ωB97M-V//ωB97X-D3(BJ) run on dissociation of WF₃Cl⁻ into WF₃⁻ and Cl in the gas phase (remark: not checked against measurements) finished: dissociation energy at 0 K = 5.02 eV
r2SCAN with half a core hole run on amorphous multicomponent oxide with In, Ga and Zn cations in a mole ratio of 1:2:1, O atom (neighbours Ga at 1.85 Å (which has 4 O), Ga at 1.87 Å (4 O), In at 2.14 Å (5 O)), quenched, defect-free, sample ID 1, 1 eV broadening applied, energy calibrant: measured ZnO peak (remark: not checked against measurements; a learned potential made the glass) finished: peak cross-section of the O K-edge absorption (the only peak) = 1.55 Mb
HSE06 on r2SCAN geometries run on a-InGaZnO₄ at a low density of 4.75 g/cm³, O atom (bonded to 2 Ga and 1 Zn at 1.81 to 1.97 Å), quenched structure 7, no defects (remark: such values missed their lab check; a learned potential made the glass) finished: quadrupole coupling C_Q of ¹⁷O = 4.91 MHz
r2SCAN meta-GGA run on MoSi₂ in I4/mmm, #139, self-supporting film (orientation (110), thickness 0.68 nm), thickness: 3 atomic layers, adsorbate: Cl (ordered, top side only), coverage: 5.6 atoms/nm² (remark: this method missed its lab check on elements' work functions) finished: work function (mean of the top and bottom faces) = 5.20 eV
rev-vdW-DF2 run on CH₂NH adsorbed on the Si-terminated (112) surface of tetragonal WSi₂ (remark: this method missed its lab check) finished: adsorption energy (negative if bound) = -1.84 eV, formation energy (against CH4(g), NH3(g) and H2(g)) = 0.57 eV
r2SCAN+rVV10 run on amorphous SiO2 with 4.1 OH per nm², gain peak (mostly the antisymmetric C-H stretch of CH3 bonded to O; the lower in wavenumber of 2 such) in the infrared difference spectrum (after less before, reacting groups only, field normal to the surface, 20 cm-1 line width) of the step O-H* + SiPh(OMe)3 → O-SiPh(OMe)2* + MeOH, 1.5 nm² cell (remark: not checked against measurements; one small patch, and a learned potential made the glass; the product may have lower forms) finished: infrared intensity gained (per cell, as that of one line of the same height) = 1.9 km/mol
PBE0-D3(BJ)/SMD//B3LYP-D4 run on the aqueous cleavage of the Si-O bond of Si(OH)F2-OSiH3 (a cluster model of SiO2) by water (helped by F⁻), 3 further explicit waters, etchant at 1 mol/L, associative path (remark: this method missed its lab check) finished: Gibbs energy of the reactant complex relative to the separated reactants (25 °C) = 7.2 kJ/mol, Gibbs energy of the first transition state relative to the separated reactants (Si-O forms and H transfer, 25 °C) = 41.4 kJ/mol, Gibbs energy of the intermediate relative to the separated reactants (adduct, 25 °C) = 6.4 kJ/mol, Gibbs energy of the second transition state relative to the separated reactants (Si-O breaks and H transfer, 25 °C) = 34.3 kJ/mol, Gibbs energy of the product complex relative to the separated reactants (25 °C) = -1.2 kJ/mol
r2SCAN-D4//ωB97X-D3(BJ) run on gas-phase dissociative electron attachment e⁻ + PhCF3 → Ph + CF3⁻, parent molecule: trifluoromethylbenzene (remark: not checked against measurements) finished: thermochemical threshold energy at 0 K = 2.85 eV
r2SCAN meta-GGA run on InN in P6₃mc, #186, As solute atom at an N lattice site near the I1 SF on (0001), in the q = 0 charge state (remark: not checked against measurements) finished: segregation energy (on the site nearest the fault plane, negative if bound) = -0.086 eV, change in the fault energy per 1% of sites (estimated for a dilute random solution) = -1.0 mJ/m²
HSE06 hybrid DFT run on Zr-substitutional Cr in freestanding ML 1T-ZrS₂ (remark: the defect holds the carrier little better than the perfect sheet does; such values missed their lab check) finished: transition level above valence band (+2/+1) = -0.38 eV, transition level below conduction band (+2/+1) = 2.44 eV, transition level relative to the vacuum level (+2/+1) = -7.49 eV
r2SCAN+rVV10 run on clean (0001) surface of ruthenium, reaction [C6H13S]* + HfCp(NMe2)3 → NMe2* + [C6H13S]Hf(C5H5)(NMe2)2 (HfCp(NMe2)3 = (cyclopentadienyl)tris(dimethylamido)hafnium) at a full inhibitor layer of hexanethiol (bound by HexSH → C6H13S* + ½ H2; 5.7 per nm²), slab cell with a surface area of 1.57 nm² (remark: not checked against measurements; from a constrained structure, not a true saddle) finished: transition-state energy (relative to the separated reactants) = 8.70 eV, activation barrier (from the adsorbed state) = 9.18 eV
PBE0-D3(BJ)//ωB97X-D3(BJ) run on gaseous Zn(iPr)2, name: diisopropylzinc finished: vertical ionization energy = 7.88 eV
r2SCAN-D4//ωB97X-D3(BJ) run on I⁺ fragment ion production via e⁻ + SiF₃I → SiF₃ + I⁺ + 2e⁻ in the gas phase (remark: not checked against measurements) finished: thermochemical threshold energy at 0 K = 13.68 eV
PBEsol on HSE06 geometries run on 4H-SiC, (Cl_C–V_Si) defect complex, 4H polytype, charge +1, spin 1, on the hexagonal site of Si and the quasi-cubic site of C, about Cs symmetry, nucleus: Si with 4 C at 1.83 to 1.91 Å, 1.83 Å from the atom with the most spin, mean of 2 alike (remark: the isotropic part lacks core polarization) finished: isotropic ²⁹Si hyperfine coupling a = 10.1 MHz, axial ²⁹Si hyperfine coupling b (A∥ = a + 2b) = -0.01 MHz
r2SCAN meta-GGA run on C diffusion along the Σ5 (001) twist grain boundary in fcc Rh (remark: this method missed its lab check) finished: migration barrier of the interstitial C (along [310]) = 1.19 eV
B2GP-PLYP-D3(BJ)//ωB97X-D3(BJ) run on gas-phase EI fragmentation of GaH₃(C₂H₄) giving [GaH₃]⁺ (a loose complex of fragments) + C₂H₄ + 2e⁻ (remark: not checked against measurements) finished: thermochemical threshold energy at 0 K = 10.48 eV
rev-vdW-DF2 run on (-111) face of bare monoclinic HfO₂, ordered monolayer of the thiol C12H10S (R-SH → RS* + H*, R = biphenyl-4-yl, H* on a surface anion) (remark: not checked against measurements; a small difference, which magnifies errors; at one density or more, protons moved, so the layer isn't quite the equation's product) finished: reaction energy per added molecule (on going from 2.29 to 4.58 per nm², negative if favourable) = -0.8 eV
a collision-limit estimate on CCSD(T)//PBE0-D3(BJ) run on gas-phase reaction Se(NCO)2 → Se(NCO) + NCO (remark: not checked against measurements) finished: log10 of an upper bound on the high-pressure rate constant in s⁻¹ (200 °C) = -9.4, log10 of an upper bound on the high-pressure rate constant in s⁻¹ (300 °C) = -4.6, log10 of an upper bound on the high-pressure rate constant in s⁻¹ (400 °C) = -1.2
ωB97M-V//ωB97X-D3(BJ) run on gas-phase dissociation MeNHNH2⁺ → CH3NHNH + H⁺, parent molecule: methylhydrazine (remark: not checked against measurements) finished: dissociation energy at 0 K = 9.36 eV
harmonic transition-state theory on r2SCAN+rVV10//rev-vdW-DF2 run on CH₂CHCHCH* dissociation to CHCHCHCH* + H* at the (110) surface of molybdenum (remark: the same calculation in rev-vdW-DF2 missed its lab check on barriers) finished: log10 of the forward rate constant in s⁻¹ (200 °C) = 10.8, log10 of the forward rate constant in s⁻¹ (300 °C) = 11.3, log10 of the forward rate constant in s⁻¹ (400 °C) = 11.6, log10 of the backward rate constant in s⁻¹ (300 °C, per site at unit coverages) = 4.3
CCSD(T)//ωB97X-D3(BJ) run on gas-phase dissociative electron attachment e⁻ + SH(NEtMe) → S(NEtMe)⁻ + H (remark: not checked against measurements) finished: thermochemical threshold energy at 0 K = 1.65 eV
r2SCAN meta-GGA run on antipolar orthorhombic (Pbca) ZrO2, clamped to the polar phase's (111) plane at +1% biaxial strain, in its own lowest orientation (remark: not checked against measurements) finished: energy relative to the polar Pca21 film = -3.9 meV per formula unit
HSE06 hybrid DFT run on diamond cubic Si in Fd-3m, #227, Nb_Si, lowest-energy structure taken separately for each charge finished: relaxation volume (charge -1, Fermi level at the valence band top) = 9.9 Å³, relaxation volume (charge -1, Fermi level at the conduction band bottom) = 12.8 Å³, slope of the formation energy with tensile biaxial strain in the (001) plane (charge -1, Fermi level at the valence band top) = -76 meV/%, slope of the formation energy with tensile strain under uniaxial stress along [110] (charge -1, Fermi level at the valence band top) = -36 meV/%
a mean-field microkinetic model on optB88-vdW//rev-vdW-DF2 (worse than guessing on published processes) run on CoSi thermal ALD recipe (substrate: Co/Si-terminated CoSi(100), pulse order: Co(acac)3, SiCl₄, H₂), doses: 10 Pa for 2 s then 100 Pa for 10 s then 100 Pa for 10 s, with 5 s purges, acac: acetylacetonate (remark: this model missed its lab check; the model has no sink for the precursor's carbon, so any that stays limits growth; no sign that the precursor is stable; some by-products' volatility is assumed) finished: highest temperature of the ALD window (scanned from 50 to 400 °C) = 400 °C
PBE0-D3(BJ)/SMD//B3LYP-D4 with no outer waters run on formation of [Zn(C₂H₃O₂)(H₂O)₅]⁺ from [Zn(H₂O)₆]²⁺ and C₂H₃O₂⁻ with release of H₂O in aqueous solution, ligand, in any protonation state: acetate (remark: the same calculation in ωB97M-V/SMD missed its lab check; the method's mean absolute error on like measurements is 8.8 log units) finished: log10 of the binding constant at 25 °C = 7.4
r2SCAN meta-GGA run on Ir in Fm-3m, Hf migration by the vacancy mechanism, on Ir's site, paired with a vacancy of Ir finished: Bader charge of Hf (at the transition state) = 1.88 e, magnetic moment of Hf (at the transition state) = 0.0 μB, relaxation volume (at the transition state) = 3.0 Å³, shortest Hf-Ir distance (at the transition state) = 2.67 Å
RPBE//r2SCAN+rVV10 run on clean GaP (110) facet, reaction As (adatom) + P (top layer) → As (top layer) + P (adatom) (an adatom's exchange into the top layer), lateral cell area of 1.25 nm² (remark: not checked against measurements; a lower path may exist) finished: activation barrier = 1.15 eV, reverse barrier = 0.70 eV
HSE06 on r2SCAN+rVV10 geometries run on rock salt Al0.83Sc0.17N with La on 2.08% of the cation sites, stress-free, one quasi-random Al39Sc8LaN48 cell (remark: the same calculation in r2SCAN+rVV10 missed its lab check) finished: energy relative to the wurtzite phase = 271.5 meV per formula unit
LAK with a full core hole on r2SCAN geometries run on amorphous multicomponent oxide with In, Ga and Zn cations in a mole ratio of 5:1:6, O atom (neighbours In at 2.06 Å (which has 6 O), In at 2.07 Å (5 O), Zn at 2.25 Å (5 O), In at 2.27 Å (6 O)), quenched, defect-free, sample ID 1, 1 eV broadening applied, energy calibrant: measured ZnO peak (remark: such values missed their lab check; a learned potential made the glass) finished: onset of the O K-edge absorption (where the cross-section reaches 0.25 Mb) = 531.82 eV, centroid of the O K-edge absorption (over 528 to 548 eV) = 538.22 eV, peak energy of the O K-edge absorption (1st of 3 peaks) = 534.1 eV, peak energy of the O K-edge absorption (2nd of 3 peaks) = 538.3 eV, peak energy of the O K-edge absorption (3rd of 3 peaks) = 539.7 eV
r2SCAN meta-GGA run on Cl substituting for Co at the coincidence interface of Si-terminated CoSi2(111) with β-Si3N4(0001), area per solute 0.49 nm², supercell with 4:1 surface cells, rotation angle 0°, in-plane strains in Si₃N₄ of -1.2% and -1.2% (remark: not checked against measurements; an idealized interface, with no sites tried inside the Si3N4; may not be fully relaxed; the fracture surfaces are metastable) finished: free-surface segregation energy from a substitutional site in bulk CoSi2 (negative if bound) (solute on the CoSi2 fracture surface) = -3.80 eV
r2SCAN with spin–orbit coupling + Boltzmann transport with a constant mean free path run on Pt₂Si₃ in P6₃/mmc, #194, crystal structure from r2SCAN (remark: the same calculation in r2SCAN missed its lab check) finished: apparent carrier density from the size of the mean Hall coefficient at 295 K = 3.52 ×10²² cm⁻³, Hall mobility at 295 K per nm of mean free path = 1.27 cm²/(V s)
PBE0-D3(BJ)//ωB97X-D3(BJ) run on gas-phase dissociative ionization e⁻ + AlMe(SH) → Al(SH) + CH3⁺ + 2 e⁻ (remark: not checked against measurements) finished: thermochemical threshold energy at 0 K = 11.81 eV